Within SCAN+rVV10, NbO6Pb2Ti [P4/mmm, tetragonal] is found to have a density of states within about 0.2 eV of the Fermi level of 0.251 states/eV per atom.
Within PET-OMAD-S (machine-learned potential), AsB5N3P [Imm2, orthorhombic] is found to have a volume of 8.2 Å³ per atom.
Within LDA, As4In5P [I-4m2, tetragonal] (+2.4% (001) biaxial strain, out-of-plane dimension fixed) is found to have an energy relative to the unstrained cell of 12.50 meV/atom and a mean in-plane stress, positive in tension of 2.914 GPa.
Ba3Cu6Mg2Zn [C2/m, monoclinic] was studied in PBEsol, where its formation energy equals -0.05 eV per atom.
Within PBEsol, AgCl6CuInTl [R3, rhombohedral] is found to have a mean electron effective mass of 0.50 electron masses.
Within HSE06, CN2TiV2 [P3m1, trigonal] is found to have a formation energy of -0.96 eV per atom.
magnesium orthosilicate (Mg2SiO4) [Cmc21, orthorhombic] (biaxial ε_∥ = -1.2%, (001) plane) was studied in r2SCAN, where its energy relative to the unstrained cell equals 3.221 meV/atom and its mean in-plane stress, positive in tension equals -5.088 GPa.
CuAl2-type CuIn2 [I4/mcm] was studied in TM, where its volume equals 18.9 Å³ per atom.
GePdSe4 [P2/m, monoclinic] was studied in HSE06+D3(BJ), where its lowest optical phonon at the zone centre (negative if imaginary) equals 90.55 cm⁻¹.
HfHg2Zr3 [P4mm, tetragonal] was studied in PET-OMAD-S (machine-learned potential) (remark: without LO-TO splitting), where its highest zone-center phonon frequency equals 193 cm⁻¹.
Within optPBE-vdW, Eu2CuZn [R3m] is found to have a density of states within about 0.2 eV of the Fermi level of 1.312 states/eV per atom, a mean Fermi velocity of 2.243 10⁵ m/s, a spin polarisation near the Fermi level of 43.89 % and a largest spin moment on one atom of 6.660 μB.
Within PBEsol, Li2RaS4Si [I-42m, tetragonal] is found to have an elastic constant C13 of 29.59 GPa, an elastic constant C33 of 60.17 GPa, an elastic constant C44 of 18.24 GPa, a Poisson's ratio (Hill average) of 0.297, a longitudinal speed of sound in a polycrystal of 4.392 km/s and a transverse speed of sound in a polycrystal of 2.360 km/s.